Formula  Case  Method  Remark  ⁷¹Ga QCC (C_Q) [MHz]
InGaZnO4 in the amorphous state  Ga atom (bonded to 4 O at 1.83 to 1.93 Å), quenched, defect-free, sample ID 8  LAK on r2SCAN geometries  such values missed their lab check; a learned potential made the glass  21.9